Simulation summary

With PBEsol0, we obtain for Ga2Al2AsSb3 (Pm) a theoretical band-gap energy of 1.66 eV.

With LDA, we obtain for Mo2CoPtSi8 (P2/m) a mean interatomic distance between molybdenum and its 8 nearest neighbouring atoms of 2.553 Å.